Calculations on a two-dimensional crystal of tungsten rhenium selenide (WReSe$_4$) (+1.2% biaxial strain in its plane) with LDA yield a work function of 5.04 eV. Calculations on a two-dimensional crystal of FeInO$_2$Cl$_2$ with PBEsol (remark: doubtful) yield a work function of 6.63 eV. Calculations on a two-dimensional crystal of niobium selenide (NbSe$_2$) with PBEsol yield a work function of 5.58 eV. Calculations on a sheet of SrHfTe6 (+1% biaxial strain in its plane) with r2SCAN (remark: doubtful) yield a work function of 5.27 eV. With PBEsol, we obtain for a two-dimensional crystal of TiSSe a work function of 5.48 eV. Calculations on a two-dimensional crystal of zirconium telluride (ZrTe$_2$) (-0.5% uniaxial strain along a shortest lattice vector) with PBEsol yield a work function of 4.94 eV. Calculations on a two-dimensional crystal of tin niobium sulfide (SnNb$_2$S$_6$) with PBE yield a work function of 5.49 eV. With PBE, we obtain for a two-dimensional crystal of niobium molybdenum oxide (NbMoO$_4$) (+3.6% biaxial strain in its plane) a work function of 7.67 eV. With PBEsol, we obtain for a sheet of HfSeTe (remark: doubtful) a work function of 4.77 eV. With MS2, we obtain for a sheet of SbVN2Cl2 (+1.6% biaxial strain in its plane) a work function of 5.80 eV. With BLYP, we obtain for a two-dimensional crystal of HfSnS$_2$Se$_2$ a work function of 5.77 eV. Calculations on a two-dimensional crystal of tantalum sulfide (TaS$_2$) (on the lattice of TaSe2) with LDA yield a work function of 6.27 eV. With RPBE, we obtain for a two-dimensional crystal of VSTe (remark: doubtful) a work function of 4.53 eV. Calculations on a two-dimensional crystal of hafnium vanadium sulfide (HfVS$_4$) with PBE yield a work function of 5.76 eV. Calculations on a two-dimensional crystal of CeOTe with r2SCAN (remark: doubtful) yield a work function of 5.54 eV. Calculations on a two-dimensional crystal of C (+2.4% biaxial strain in its plane) with r2SCAN (remark: doubtful) yield a work function of 4.48 eV.